Computed values

* (10-10)-oriented β-Si3N4 with surface concentrations of 4.5 × 10¹⁴ NH2/cm² and 4.5 × 10¹⁴ NH/cm², adsorbed product of the step N-H* + HfCl4 → N-HfCl3* + HCl, adsorption density 0.76 nm⁻²: r²SCAN on r²SCAN+rVV10 geometries (remark: the product may have lower forms) ΔE_vac relative to the adsorbate-free surface 0.78 eV
* bare Si(100) in the p(2×2) buckled-dimer reconstruction, reacted GeCl4 (split into Cl2Ge (on Si) and 2 × Cl (on Si)), adsorption density 0.85 nm⁻²: r²SCAN on r²SCAN+rVV10 geometries (remark: other products may be lower) ΔE_vac relative to the adsorbate-free surface -0.17 eV
* hydroxylated α-Al2O3(0001) slab carrying 15.3 bridging OH groups per square nanometer of surface, adsorbed product of the step OH* + aniline → NHPh* + H2O, adsorption density 0.73 nm⁻²: r²SCAN on r²SCAN+rVV10 geometries (remark: the product may have lower forms) ΔE_vac relative to the adsorbate-free surface 0.34 eV
* a-HfO2 (6.7 OH/nm²), intact adsorbed HexSH, adsorption density 0.84 nm⁻²: r²SCAN on r²SCAN+rVV10 geometries (remark: one small patch, and a learned potential made the glass) ΔE_vac relative to the adsorbate-free surface -0.09 eV
* (101)-oriented α-cristobalite SiO2 with surface concentrations of 2.4 × 10¹⁴ OSi(CH3)3/cm² and 2.4 × 10¹⁴ OH/cm², intact adsorbed AlEt3, adsorption density 0.61 nm⁻²: r²SCAN on r²SCAN+rVV10 geometries (remark: one of several forms of this termination) ΔE_vac relative to the adsorbate-free surface 0.43 eV
* hydroxylated (111) surface of MgO with a bridging OH coverage of 13.1 nm⁻², adsorbed product of the step O-H* + Hf(NMe2)4 → O-Hf(NMe2)3* + HNMe2, adsorption density 1.09 nm⁻²: r²SCAN on r²SCAN+rVV10 geometries (remark: the product may have lower forms) ΔE_vac relative to the adsorbate-free surface 1.79 eV
* hydroxylated monoclinic ZrO2(-111), with 4.5 bridging OH per nm², adsorbed product of the step OH* + EtSH → SEt* + H2O, coverage 0.75 per nm²: r²SCAN on r²SCAN+rVV10 geometries (remark: the product may have lower forms) ΔE_vac relative to the adsorbate-free surface 0.05 eV
* bare a-InGaZnO4 surface, intact adsorbed TaCl5, adsorption density 0.86 nm⁻²: r²SCAN on r²SCAN+rVV10 geometries (remark: one small patch, and a learned potential made the glass; partly dissociated, with a bond stretched by over 18%; a bond of the surface opens) ΔE_vac relative to the adsorbate-free surface 0.17 eV
* AlN(10-10) with coadsorbed NH2 and H, one on each first-layer Al and N atom, respectively, adsorbed product of the step N-H* + AlBr3 → N-AlBr2* + HBr, adsorption density 1.08 nm⁻²: r²SCAN on r²SCAN+rVV10 geometries (remark: the product may have lower forms) ΔE_vac relative to the adsorbate-free surface 1.21 eV